Sc2IrCoGa4 (010) surface (Amm2, No. 38), d_slab = 6.1 Å / HSE (remark: doubtful: it includes the strain energy of another functional's geometry) / surface energy per unit area 1.73 J/m²
Ba3IrO6 (010) surface (C2/m, No. 12), d_slab = 9.0 Å / MACE-MPA-0 (machine-learned potential) (remark: not the ground state; doubtful: the cells may differ in a second way, such as a distortion that only some of them made, so their differences needn't come from the stated change) / surface energy per unit area 0.80 J/m²
hexagonal ZrO (10-11) surface, d_slab = 7.8 Å / MACE-MPA-0 (machine-learned potential) / surface energy per unit area 0.95 J/m²
RhCo (110) surface (P4mm, No. 99), d_slab = 3.7 Å / PET-OMat-S (machine-learned potential) / surface energy per unit area 2.33 J/m²
TiMo11 (010) surface (Cmmm, No. 65), d_slab = 6.6 Å / GGA-PBEsol / surface energy per unit area 3.22 J/m²
Cu2SnTe3 (100) surface (Imm2, No. 44), d_slab = 6.5 Å / PET-OMat-S (machine-learned potential) / surface energy per unit area 0.30 J/m²
Ag3Cu4 (11-20) surface (R-3m, No. 166), d_slab = 6.8 Å / LDA (VWN) (remark: doubtful: it includes the strain energy of another functional's geometry) / surface energy per unit area 1.49 J/m²
Cd2Hg2STe3 (11-20) surface (R3m, No. 160), d_slab = 6.7 Å / PET-MAD-S 1.6 (machine-learned potential) / surface energy per unit area 0.24 J/m²
PdAu2Zn6 (100) surface (C2/m, No. 12), d_slab = 12.5 Å / DFT-LDA (remark: doubtful: it includes the strain energy of another functional's geometry) / surface energy per unit area 1.89 J/m²
KInO2 (P63/mmc), (11-20) surface, 6.6 Å film / r²SCAN / surface energy per unit area 0.93 J/m²
Sc2SbSe (001) surface (Pmmn, No. 59), d_slab = 13.8 Å / GGA-PBEsol / surface energy per unit area 1.07 J/m²
BaOsF6 (11-20) surface (R-3m, No. 166), d_slab = 3.8 Å / r²SCAN / surface energy per unit area 0.28 J/m²